DFT results

Bi2Ga2Cr2O9 (No. 55); r2SCAN+U; volume: 13.1 Å³ per atom
Ba2Zn4In3Sn (No. 115); r2SCAN meta-GGA; interband ε2 (3 eV): 14; interband ε2 (5 eV): 5.1
CaNi2Si2 (No. 129); r2SCAN meta-GGA; width of hyperbolic range: 0.00 eV; mean interband ε2 from 800 to 2500 nm: 38
SrRh4B (P6/mmm); r2SCAN meta-GGA; volume: 15.7 Å³ per atom
W3MoSe4S4 (No. 156); r2SCAN+rVV10 shifted to the HSE06 gap; refractive index at 589 nm (across c): 4.65; refractive index at 589 nm (along c): 3.24
Cu4Au3Al2 (P-1); r2SCAN meta-GGA (remark: metallic, and in good metals electrons carry most of the heat); bulk over shear modulus: 4.52; longitudinal sound speed: 4.07 km/s; transverse sound speed: 1.68 km/s; mean sound speed: 1.90 km/s; Debye temperature: 235 K; minimum lattice thermal conductivity: 0.71 W/(m K)
Ac2AuO2 (No. 139); r2SCAN meta-GGA; volume: 23.6 Å³ per atom
Mn4RhPd3 (No. 47); r2SCAN meta-GGA; net magnetic moment: 0.00 μB per atom
OsCl2F3 (No. 2); r2SCAN+rVV10; electrons per atom (filled shells, Os 5d): 5.4; band centre from the valence band top (filled shells, Os 5d): -4.10 eV; electrons per atom (filled shells, Cl 3p): 5.2; band centre from the valence band top (filled shells, Cl 3p): -2.44 eV; electrons per atom (filled shells, F 2p): 5.5; band centre from the valence band top (filled shells, F 2p): -4.51 eV
NaIn4I5 (I4/m); r2SCAN+rVV10; mean electron effective mass: 0.38 electron masses
Cu2AgAu2 (No. 127); r2SCAN meta-GGA; interband ε2 (0.5 eV): 73; interband ε2 (0.75 eV): 42; interband ε2 (1 eV): 31; interband ε2 (1.25 eV): 22; interband ε2 (1.5 eV): 15; interband ε2 (2 eV): 10
Tl2CaP4O12 (No. 82); r2SCAN meta-GGA; distance to the next valence band: 0.65 eV
La3Pd2Pt (No. 65); r2SCAN meta-GGA; states at Fermi level with spin-orbit coupling: 0.73 per eV per atom
Na2CeVF8 (No. 10); HSE06 hybrid DFT; theoretical least direct gap: 2.87 eV
HgS2O6F2 (No. 147); r2SCAN+rVV10 shifted to the HSE06 gap; onset of direct absorption at 1 per μm: 5.48 eV; theoretical onset above band gap: 0.66 eV; onset of direct absorption at 10 per μm: 5.89 eV; direct absorption at 589 nm: 0.00 per μm; efficiency of an ideal solar cell 0.5 μm thick by direct absorption: 0.0 %
Mo2Se3S (P-6m2); r2SCAN+rVV10; mean Bader charge (Mo): 1.12 e; mean Bader charge (Se): -0.52 e; mean Bader charge (S): -0.68 e